DFT results

Formula; Symmetry; Case; Method; Result
Ag₃SO₄F; P4̄3m, #215; -; LDA+U; calculated min. direct gap 1.605 eV
Pb5Ge3O8; I4mm; -; revPBE0; "calculated min. direct gap 2.416 eV; optical transition energy (median) 6.449 eV"
MgAu₂SiS₄; I4̄2m, #121; -; DD-r2SCANH; calculated min. direct gap 1.648 eV
SnZnSe₂; P3m1, #156; at a pressure of 4 GPa; LC-ωPBE; calculated min. direct gap 4.688 eV